First-principles data

CrSnV3Te8 [R3m] was studied in r2SCAN+rVV10, where its density of states at the Fermi level with spin-orbit coupling equals 0.25 per eV per atom.